Computed values

| Compound | Symmetry | Case | Theory | Remark | Result | observed |
|---|---|---|---|---|---|---|
| tetragonal FeIr₄In₃ | P4/mmm, No. 123 | - | hybrid DFT (HSE06) | - | magnetic moment 0.58 μB/atom | - |
| cubic PdAl₂ | Fm3̄m, No. 225 | -1.5% biaxial strain in the (110) plane | DFT (LDA) | - | volume 16.4 Å³/atom | - |
| GaB₃N₂P₂ | - | atomically thin sheet, +2% uniaxial strain in its plane, at right angles to a shortest lattice vector, other dimensions held | HSEsol | - | calculated band gap 2.54 eV | - |
| rhombohedral Ti₇Ni₆ | R3̄m, No. 166 | +1.5% biaxial strain in the (0001) plane | PET-OMat-S (machine-learned potential) | - | volume 13.9 Å³/atom | - |
| orthorhombic Ru₄SiGe | Pmn2₁, No. 31 | - | r2SCAN+rVV10 | - | density of states within about 0.4 eV of the Fermi level 0.774 states/eV per atom | - |
| Li2GeCl4 | I4/mmm | - | BEEF-vdW | - | formation energy -1.29 eV/atom | - |
| rhombohedral In₄Ga₃P₆Sb | R3m, No. 160 | - | PET-OMat-S (machine-learned potential) | - | formation energy -0.24 eV/atom | - |
| monoclinic Sn₂GeSe₃ | C2/c, No. 15 | - | DFT (LDA) | doubtful: it includes the strain energy of another functional's geometry | energy relative to the Immm order 1.816 meV/atom | - |
| Y4Zn3In | R-3m | -1% biaxial strain in the (11-20) plane | DFT (r2SCAN) | - | density of states within about 0.2 eV of the Fermi level 0.777 states/eV per atom; energy relative to the unstrained cell 2.252 meV/atom; mean in-plane stress, positive in tension -1.439 GPa | - |
| orthorhombic MgHgSeTe | Pmm2, No. 25 | - | LAK | - | formation energy -0.60 eV/atom | - |
| tetragonal Nb₃Ru₄Ti | I4/mmm, No. 139 | - | PET-OMat-S (machine-learned potential) | - | elastic constant C44 69.37 GPa; Poisson's ratio (Hill average) 0.353; longitudinal speed of sound in a polycrystal 5.726 km/s; transverse speed of sound in a polycrystal 2.727 km/s; elastic Debye temperature 364.2 K | - |
| hexagonal V₄ZnC₂As | P6̄m2, No. 187 | -1.5% uniaxial strain along [11-20] | DFT (r2SCAN) | - | density of states within about 0.2 eV of the Fermi level 0.515 states/eV per atom; energy relative to the unstrained cell 2.341 meV/atom; uniaxial stress, positive in tension -4.376 GPa | - |
| monoclinic C₁₀H₉BrClNO₂ | P2₁, No. 4 | at 8 GPa | r2SCAN+D3(BJ) | - | electron effective mass 2.05 m_e | - |
| tetragonal ZnWO₄ | I4₁/a, No. 88 | - | vdW-DF2 | doubtful: it includes the strain energy of another functional's geometry | formation energy -2.25 eV/atom | ZnWO4 (P2/c): formation enthalpy = -2.12 eV/atom (298 K) |
| cubic Nb₇Co | Pm3̄, No. 200 | - | MACE-MPA-0 (machine-learned potential) | - | formation energy 0.06 eV/atom | - |
| monoclinic C₁₄H₈Se₂ | P2₁/c, No. 14 | +2% biaxial strain in the (100) plane | r2SCAN+D3(BJ) | doubtful | electron effective mass 2.25 m_e | - |
| tetragonal CrPt₄PdP | P4/mmm, No. 123 | - | PET-OMat-S (machine-learned potential) | - | elastic constant C44 50.31 GPa; Poisson's ratio (Hill average) 0.351; longitudinal speed of sound in a polycrystal 4.203 km/s; transverse speed of sound in a polycrystal 2.014 km/s; elastic Debye temperature 271.8 K | - |
| trigonal HfZr₃Pb₂As₂ | P3m1, No. 156 | - | optB86b-vdW | - | volume 22.6 Å³/atom | - |
| Sn2Hg2SeTe3 | R-3m | - | PET-MAD-S 1.6 (machine-learned potential) | - | elastic constant C44 5.47 GPa; Poisson's ratio (Hill average) 0.432; longitudinal speed of sound in a polycrystal 2.609 km/s; transverse speed of sound in a polycrystal 0.901 km/s; elastic Debye temperature 99.15 K | - |
| orthorhombic CeNiAlGa₃ | Cmcm, No. 63 | - | DFT (PBEsol) | - | formation energy -0.55 eV/atom | - |
| monoclinic Y₄AlSiNO₈ | P2₁/c, No. 14 | - | DFT (r2SCAN) | - | elastic Debye temperature 545.9 K | - |
| tetragonal Ag₂ZnSiO₄ | I4̄, No. 82 | - | SevenNet-0 (machine-learned potential) | - | bulk modulus 100 GPa | - |
| tetragonal Sr₂Mo₂NO₅ | P4/mmm, No. 123 | - | DFT (PBEsol) | - | bulk modulus 204 GPa | - |
| orthorhombic KU₂Te₆ | Immm, No. 71 | - | MS-B86bl | - | magnetic moment 0.45 μB/atom | - |